First-principles data

We ran PBE+D3(BJ) on a (100)-oriented surface of CdSrSbF (P4/nmm) (4.4-Å-thick slab) and found that its calculated minimum direct band gap is 0.379 eV.
We ran PW91 on a S atom occupying a Cl lattice site (4-fold site) in Sc2PCl3 (P4/mmm) (dopant: S, 8.33%) (remark: doubtful) and found that its DOS near E_F (about ±0.4 eV) is 0.326 states/eV per atom.
When Ge2Sb2Se2S3 (Cm) is calculated with r2SCAN+rVV10 (remark: doubtful: it includes the strain energy of another functional's geometry), the mixing energy relative to Ge2Sb2Se5 and Ge2Sb2S5 in the Cm structure is 4.394 meV atom⁻¹.
We ran DFT (PBEsol) on NiCo (P-6m2) and found that its lattice constant a is 2.450 Å and its lattice parameter c is 3.991 Å.